First-principles data

Q: What does r2SCAN give for Rh3InGa2 (P4/mmm, No. 123)?
A: The dNN(Rh–Ga) is 2.56 Å and the dNN(Rh–In) is 2.83 Å.

Q: What does r2SCAN+rVV10 give for Ba5LaSe6 (C2/m, No. 12)?
A: The dNN(La–Se) is 3.09 Å and the dNN(Ba–Se) is 3.24 Å.

Task: estimate the r2SCAN result for Ag4In2Ga (P3m1).
Answer: dNN(Ag–Ga) 2.74 Å, NN Ag–Ag separation 2.88 Å and dNN(Ag–In) 2.97 Å

Task: estimate the r2SCAN+rVV10 result for C6H4BrN3O4 (P2_1/c, No. 14).
Answer: dNN(H–N) 1.01 Å, dNN(C–H) 1.08 Å, dNN(O–N) 1.22 Å, dNN(C–N) 1.33 Å, NN C–C separation 1.37 Å and dNN(C–Br) 1.89 Å

Q: What does r2SCAN give for HoCuGe (P6_3mc, No. 186)?
A: The dNN(Cu–Ge) is 2.47 Å and the dNN(Ho–Cu) is 2.89 Å.

Task: estimate the r2SCAN result for Sr3Pt7Cu2 (R-3m, No. 166).
Answer: dNN(Pt–Cu) 2.58 Å, NN Pt–Pt separation 2.73 Å, dNN(Sr–Cu) 3.16 Å and dNN(Sr–Pt) 3.17 Å

Q: What does r2SCAN give for K3(SeO4)F (I4/mcm, No. 140)?
A: The dNN(Se–O) is 1.65 Å and the dNN(K–F) is 2.65 Å.

Q: What does r2SCAN+U give for Ba2Cu2FeO6 (C2/m, No. 12)?
A: The dNN(Cu–O) is 1.82 Å, the dNN(Fe–O) is 1.96 Å and the dNN(Ba–O) is 2.66 Å.